First-principles data

Crystal  Space group  System  Functional  Remark  Result
LaCo3O6  C2/m  -  r2SCAN+U  -  shortest Co–O distance 1.91 Å; shortest La–O distance 2.42 Å
Zn2Ti3O8  C2/m  holes  HSE06+SOC  -  thermoelectric power at 600 K and a carrier density of 1e+18 cm⁻³ 769 uV/K; thermoelectric power at 600 K and a carrier density of 1e+19 cm⁻³ 570 uV/K; thermoelectric power at 600 K and a carrier density of 1e+20 cm⁻³ 373 uV/K; thermoelectric power at 600 K and a carrier density of 1e+21 cm⁻³ 182 uV/K
AuIn₅S₈  F4̄3m, #216  -  DFT-r2SCAN  -  1D u_rms(Au) at 298 K 0.210 Å; 1D u_rms(In) at 298 K 0.117 Å; 1D u_rms(S) at 298 K 0.107 Å
cubic BaZrO3  Pm-3m  electrons  HSE06+SOC  -  thermoelectric power at 600 K and a carrier density of 1e+18 cm⁻³ -626 uV/K; thermoelectric power at 600 K and a carrier density of 1e+19 cm⁻³ -429 uV/K; thermoelectric power at 600 K and a carrier density of 1e+20 cm⁻³ -240 uV/K; thermoelectric power at 600 K and a carrier density of 1e+21 cm⁻³ -91 uV/K
HgI2-type zinc(II) chloride  -  -  r2SCAN+rVV10  without LO-TO splitting  ω_max(Γ) 317 1/cm
Ba4GaSbO8  Cmmm  at 300 K  DFT-r2SCAN  -  lattice thermal conductivity κL in the a direction 4.1 W/m-K; lattice thermal conductivity along the b axis 3.6 W/m-K; lattice thermal conductivity along the c axis 4.0 W/m-K
strontium yttrate (SrY₂O₄)  Pnma, #62  hole carriers  HSE06+SOC  -  thermoelectric power at 900 K and a carrier density of 1e+18 cm⁻³ 803 uV/K; thermoelectric power at 900 K and a carrier density of 1e+19 cm⁻³ 605 uV/K; thermoelectric power at 900 K and a carrier density of 1e+20 cm⁻³ 408 uV/K; thermoelectric power at 900 K and a carrier density of 1e+21 cm⁻³ 217 uV/K
cadmium selenate (CdSeO₄)  Pmn2₁, #31  -  DFT-r2SCAN  -  frequency of the highest phonon mode 951 1/cm; highest Γ-point LO phonon wavenumber 950 1/cm; centroid of the phonon DOS 370 1/cm; Debye temperature from the mean lattice vibrational frequency 710 K; widest gap in the phonon density of states 293 1/cm; zero-point energy correction 68.8 meV/atom
Ag₂GeS₃  Cmc2₁, #36  -  HSE06+SOC  -  Seebeck coefficient α at 900 K without doping -658 uV/K
La2Ta2O7F2  C2/m  electrons  r2SCAN+SOC  -  thermoelectric power at 300 K and a carrier density of 1e+18 cm⁻³ -675 uV/K; thermoelectric power at 300 K and a carrier density of 1e+19 cm⁻³ -477 uV/K; thermoelectric power at 300 K and a carrier density of 1e+20 cm⁻³ -286 uV/K; thermoelectric power at 300 K and a carrier density of 1e+21 cm⁻³ -113 uV/K
TiGeO₄  I4̄m2, #119  at T = 300 K  DFT-r2SCAN  -  κ_lat 21 W/m-K; monoisotopic lattice thermal conductivity 22 W/m-K; κL at 100 nm grain size 12 W/m-K; lattice thermal diffusivity 8.0 mm²/s; volumetric heat capacity at constant volume 2.67 MJ/(m³ K); heat-capacity-weighted phonon–phonon linewidth in per cent of frequency 1.5
Zn₇P₁₀  Fdd2, #43  -  DFT-r2SCAN  -  elastic tensor component C11 146 GPa; elastic tensor component C12 43.7 GPa; elastic tensor component C13 60.0 GPa; elastic tensor component C22 145 GPa; elastic tensor component C23 47.3 GPa; elastic tensor component C33 101 GPa
NaVSi₂O₆ pyroxene  -  -  r2SCAN+U  -  sodium phonon band centre 204 1/cm; vanadium phonon band centre 302 1/cm; silicon phonon band centre 590 1/cm; oxygen phonon band centre 518 1/cm
Hg₃TeSe₂  Cc, #9  -  HSE06+SOC  -  Seebeck coefficient S of the undoped material in its most conductive direction at 300 K -57 uV/K; Seebeck coefficient S of the undoped material in its most conductive direction at 600 K -51 uV/K; Seebeck coefficient S of the undoped material in its most conductive direction at 900 K -45 uV/K; undoped Seebeck coefficient along the second-best conducting direction at 300 K -75 uV/K; undoped Seebeck coefficient along the second-best conducting direction at 600 K -65 uV/K; undoped Seebeck coefficient along the second-best conducting direction at 900 K -57 uV/K
YBiO₃  C2/m, #12  conduction-band electrons  r2SCAN+SOC  -  maximum PF/τ at 300 K 8.7 ×10¹⁰ W/(m K² s); maximum PF/τ at 600 K 21 ×10¹⁰ W/(m K² s); maximum PF/τ at 900 K 36 ×10¹⁰ W/(m K² s)
SrNiSi2O6  C2/c  -  r2SCAN+U and HSE06  -  highest infrared-active longitudinal optical mode frequency 1114 1/cm
K₂Co(H₂P₂O₇)₂·2H₂O  P1̄, #2  -  r2SCAN+U  -  1D u_rms(K) at 0 K 0.069 Å; 1D u_rms(Co) at 0 K 0.046 Å; 1D u_rms(H) at 0 K 0.130 Å; 1D u_rms(P) at 0 K 0.047 Å; 1D u_rms(O) at 0 K 0.067 Å
Mg2ZnWN4  I-42m  at 600 K  DFT-r2SCAN  -  50% thermal conductivity accumulation frequency at 100 nm grain size 91 1/cm; 90% thermal conductivity accumulation frequency at 100 nm grain size 239 1/cm
BaAg  Pnma  -  DFT-r2SCAN  -  free-carrier plasma frequency 2.6 eV; root-mean-square Fermi velocity 0.37 ×10⁶ m/s; ω_log 6.8 meV; Allen–Dynes root-mean-square phonon frequency ω2 7.7 meV; EPC constant λ × second moment of the phonon energy ⟨ω²⟩ 17 meV²; energy below which phonons contribute 50% of the EPC constant λ 7.0 meV
HgBeTe₂  Pna2₁, #33  -  r2SCAN+rVV10 and r2SCAN  -  wavenumber of the most intense infrared band 426 1/cm; intensity of the strongest IR band 210 km/mol; sum of infrared (IR) band intensities 1031 km/mol; highest infrared-active longitudinal optical mode frequency 465 1/cm
SrTeO3  P21/c  -  DFT-r2SCAN  -  optical dielectric constant 3.45; ionic contribution to the dielectric constant 5.77; refractive index 1.86; birefringence Δn 0.117; below-gap reflectance 0.090; electronic polarizability 9.22 Å³ per formula unit
Sr₄GeTe₅  I4, #79  -  r2SCAN and r2SCAN+rVV10  -  refractive index for light polarized perpendicular to the c axis 2.642; index of refraction for c-polarized light 2.504
KAuSe2  P4/mbm  electrons  HSE06+SOC  -  maximum PF/τ at 300 K 41 ×10¹⁰ W/(m K² s); maximum PF/τ at 600 K 91 ×10¹⁰ W/(m K² s); maximum PF/τ at 900 K 120 ×10¹⁰ W/(m K² s)
Ga2Se3  I41md  -  r2SCAN and r2SCAN+rVV10  signs depend on the cell's orientation  r33 (electronic contribution) -1.39 pm/V; r13 (electronic contribution) 0.40 pm/V; r51 (electronic contribution) 0.43 pm/V